DFT results

formula; space group; case; theory; remark; result
Ir(111), with a quarter layer of O in fcc hollows (2×2); -; "N atom (bonded to 2 C and Ta; N-C 1.45 to 1.46 Å, N-Ta 2.04 Å; one of 2 alike) of intact adsorbed Ta(NMe2)5, coverage 0.98 per nm²"; r2SCAN on r2SCAN+rVV10 geometries; "at best metastable, as a reacted form is lower; the hole is probably overscreened in this small cell"; "Bader charge of N (with the core hole, counting its charge) -1.19 e; adsorbate's gain of Bader electrons with the core hole (which overstates the charge transfer) 0.55"
gaseous N,N'-diisopropylformamidine (HiPr-fmd); -; N atom (bonded to 2 C), free gas-phase molecule; r2SCAN on r2SCAN+rVV10 geometries; -; "Bader charge of N (ground state) -1.29 e; Bader charge of N (with the core hole, counting its charge) -1.16 e"
clean (111) surface of rhodium; -; N atom (bonded to 2 C and Zr) of intact adsorbed Zr(NMe2)4, θ = 1.01 nm⁻²; r2SCAN on r2SCAN+rVV10 geometries; "the hole is probably overscreened in this small cell; a charge-transfer final state, so the main line may lie higher"; "Bader charge of N (with the core hole, counting its charge) -1.19 e; adsorbate's gain of Bader electrons with the core hole (which overstates the charge transfer) 0.73"
α-cristobalite SiO2(101) with 4.9 single silanols per nm²; -; "N atom (in C6H18N3O3Sn; bonded to 2 C and Sn; accepting an H bond from O; one of 3 alike) of the adsorbed product of the step O-Sn(NMe2)3* + O3 → O-Sn(NMe2)2(NMeCH2-OOOH)* (earlier: Sn(NMe2)4 binds at O-H and loses NMe2 as HNMe2), coverage 0.61 per nm²"; r2SCAN on r2SCAN+rVV10 geometries; the product may have lower forms; "Bader charge of N (ground state) -1.28 e; Bader charge of N (with the core hole, counting its charge) -1.19 e; adsorbate's gain of Bader electrons with the core hole (which overstates the charge transfer) 0.14; range of the initial-state N 1s shifts over the like atoms (highest less lowest) 0.14 eV"
amorphous HfO2 between TiN(001) electrodes with 5.2 more O per nm²; -; "N atom (bonded to 5 Ti at 2.05 to 2.17 Å; 3.5 Å from the defect's centre; in the electrode's outer plane) at Al on Hf's site (3.1 Å into the amorphous HfO2 from the electrode's outer plane) in a stack"; DFT (r2SCAN); "one small model of the interface; the stack has a lower, rebuilt form; includes a wider rearrangement of the stack"; Bader charge of N (ground state) -1.67 e
β-silicon nitride; -; Tc substituting for Si, charge -1, atom: N with 2 Si at 1.66 to 1.67 Å and 1 Tc at 1.97 Å, 2.0 Å from the defect; DFT (r2SCAN); -; "Bader charge of N (ground state) -2.06 e; change in the Bader charge of N (from the perfect crystal) 0.25 e"
bare AlN(10-10); -; "surface N atom (bonded to 3 Al, and to Al of the adsorbate; level with the adsorbate-free surface's top heavy atom) beside intact adsorbed AlMe2Cl, coverage 1.08 per nm²"; r2SCAN on r2SCAN+rVV10 geometries; at best metastable, as a reacted form is lower; "Bader charge of N (ground state) -2.41 e; Bader charge of N (with the core hole, counting its charge) -1.78 e"
α-Al₂O₃ (0001) (hydroxylated, bridging OH: 15.3 nm⁻²); -; "N atom (in C6H17HfN2O; bonded to 2 C and Hf; one of 2 alike) of the adsorbed product of the step O-Hf(NEtMe)3* + H2O → O-Hf(NEtMe)2(OH)* + HNEtMe (earlier: Hf(NEtMe)4 binds at O-H and loses NEtMe as HNEtMe), θ = 0.73 nm⁻²"; r2SCAN on r2SCAN+rVV10 geometries; the product may have lower forms; "Bader charge of N (ground state) -1.29 e; Bader charge of N (with the core hole, counting its charge) -1.20 e; adsorbate's gain of Bader electrons with the core hole (which overstates the charge transfer) 0.15"
wurtzite gallium nitride; -; N antisite on the Ga site, charge +2, atom: N with 3 N at 1.31 to 1.40 Å, part of the defect; DFT (r2SCAN); -; Bader charge of N (ground state) 0.07 e
Si2N2O; Cmc21; vacancy of Si next to interstitial H, charge -3; DFT (r2SCAN); -; Bader charge of N (one atom 3.5 Å from the defect's centre) -2.31 e
hydroxylated anatase TiO2(001), with 4.7 terminal OH per nm²; -; "N atom (in C4H12N, which has no bond to the surface; bonded to 3 H and C; donating 2 H bonds to O) of reacted BuNH2 (turned into C4H12N (with H from the slab, with no bond to the surface)), coverage 0.78 per nm²"; r2SCAN on r2SCAN+rVV10 geometries; "the real surface's full reconstruction is left out; other products may be lower"; "Bader charge of N (ground state) -1.24 e; Bader charge of N (with the core hole, counting its charge) -1.24 e; adsorbate's gain of Bader electrons with the core hole (which overstates the charge transfer) 0.17"
bare TiN(100); -; "N atom (bonded to H, C and N; donating an H bond to N) of intact adsorbed 1,2,4-triazole, coverage 0.86 per nm²"; r2SCAN on r2SCAN+rVV10 geometries; -; "Bader charge of N (ground state) -0.92 e; Bader charge of N (with the core hole, counting its charge) -0.99 e; adsorbate's gain of Bader electrons with the core hole (which overstates the charge transfer) 0.90"
clean (110) surface of molybdenum; -; "N atom (in NH2; bonded to 2 H, and to 2 Mo of the surface; one of 2 alike) of the adsorbed product of the step N2H4 → NH2* + NH2* (N2H4 dissociates at its N-N bond), θ = 0.89 nm⁻²"; r2SCAN on r2SCAN+rVV10 geometries; the product may have lower forms; "Bader charge of N (ground state) -1.35 e; Bader charge of N (with the core hole, counting its charge) -1.31 e; adsorbate's gain of Bader electrons with the core hole (which overstates the charge transfer) 0.54"
H/Ru(0001) (1 ML, fcc hollow); -; N atom (bonded to 2 C) of intact adsorbed 1,2,4-triazole, θ = 0.99 nm⁻²; r2SCAN on r2SCAN+rVV10 geometries; -; Bader charge of N (ground state) -1.24 e
clean (110) surface of tungsten; -; "N atom (in C8H22MoN4; bonded to 2 C and Mo, and to W of the surface; N-C 1.44 to 1.46 Å, N-Mo 2.29 Å, N-surface W 2.14 Å; one of 2 alike) of reacted Mo(NMe2)4 (split into C8H22MoN4 (on W) and 2 × H (on W)), θ = 0.88 nm⁻²"; r2SCAN on r2SCAN+rVV10 geometries; other products may be lower; "Bader charge of N (ground state) -1.21 e; Bader charge of N (with the core hole, counting its charge) -1.21 e; adsorbate's gain of Bader electrons with the core hole (which overstates the charge transfer) 0.88"
OH-terminated m-ZrO₂(-111) (4.5 bridging OH nm⁻²); -; "N atom (in C6H18N3O3Zr; bonded to 2 C and Zr, and to Zr of the surface; one of 2 alike) of the adsorbed product of the step O-Zr(NMe2)3* + O3 → O-Zr(NMe2)2(NMeCH2-OOOH)* (earlier: Zr(NMe2)4 binds at O-H and loses NMe2 as HNMe2), θ = 0.75 nm⁻²"; r2SCAN on r2SCAN+rVV10 geometries; the product may have lower forms; "Bader charge of N (ground state) -1.30 e; Bader charge of N (with the core hole, counting its charge) -1.22 e; adsorbate's gain of Bader electrons with the core hole (which overstates the charge transfer) 0.22; range of the initial-state N 1s shifts over the like atoms (highest less lowest) 0.08 eV"
clean Si(100)-p(2×2) surface with asymmetric dimers; -; "N atom (bonded to 2 C and Al, and to Si of the surface; one of 2 alike) of intact adsorbed Al(NMe2)3, θ = 0.85 nm⁻²"; r2SCAN on r2SCAN+rVV10 geometries; -; "Bader charge of N (ground state) -1.58 e; Bader charge of N (with the core hole, counting its charge) -1.38 e; adsorbate's gain of Bader electrons with the core hole (which overstates the charge transfer) 0.25"
h-boron nitride; #194; Si substituting for B, at the measured lattice, charge +1, atom: N with 3 B at 1.53 Å and 1 Si at 1.96 Å, 2.0 Å from the defect; DFT (r2SCAN); -; "Bader charge of N (ground state) -2.28 e; change in the Bader charge of N (from the perfect crystal) -0.06 e"
an extra N atom in amorphous WN; -; in one cell, at the highest saddle of the easiest endless path, with nearby atoms W 1.95, W 2.01, W 2.08, N 2.16, W 2.26 Å away; DFT (r2SCAN); a learned potential made the glass; "Bader charge of N -1.39 e; rough partial volume of N 1.4 Å³; largest displacement of a host atom (one of N) 1.61 Å"
non-crystalline InGaZnO₄ carrying 6.9 OH per nm² of surface; -; N atom (bonded to 2 C and Ta, and to Ga of the surface) of intact adsorbed Ta(NMe2)5, θ = 0.86 nm⁻²; r2SCAN on r2SCAN+rVV10 geometries; "one small patch, and a learned potential made the glass; the surface is metastable, as it has a lower form; at best metastable, as a reacted form is lower"; "Bader charge of N (ground state) -1.25 e; Bader charge of N (with the core hole, counting its charge) -1.18 e; adsorbate's gain of Bader electrons with the core hole (which overstates the charge transfer) 0.23"
non-crystalline HfO₂ carrying 6.7 OH per nm² of surface; -; N atom (bonded to 2 C and Si) of intact adsorbed SiH3(NiPr2), θ = 0.84 nm⁻²; r2SCAN on r2SCAN+rVV10 geometries; one small patch, and a learned potential made the glass; "Bader charge of N (ground state) -1.54 e; Bader charge of N (with the core hole, counting its charge) -1.33 e; adsorbate's gain of Bader electrons with the core hole (which overstates the charge transfer) 0.11"
silicon carbide (SiC); #186; substitutional N on the C site at the (4,4) quadruple Shockley stacking fault on the (0001) plane, 4H polytype, Zhdanov notation read towards the Si face, charge state +1; r2SCAN (VASP); -; "Bader charge of N (on the site nearest the fault plane) -2.3 e; shortest N-Si distance (on the site nearest the fault plane) 1.908 Å; displacement of N off its site (on the site nearest the fault plane) 0.00 Å; Bader charge of N (far from the fault) -2.3 e; shortest N-Si distance (far from the fault) 1.908 Å; displacement of N off its site (far from the fault) 0.00 Å"
gaseous (tert-butylimido)tris(ethylmethylamido)tantalum (Ta(NtBu)(NEtMe)3); -; "N atom (bonded to 2 C and Ta; one of 3 alike), isolated molecule"; r2SCAN on r2SCAN+rVV10 geometries; -; "Bader charge of N (ground state) -1.29 e; Bader charge of N (with the core hole, counting its charge) -1.19 e; range of the initial-state N 1s shifts over the like atoms (highest less lowest) 0.28 eV"